Simulation summary

compound & symmetry & theory & computed E$_{gap}$ [eV] \\
\hline
PrZnPO & R$\bar{3}$m, No. 166 & PBEsol & 0.00 \\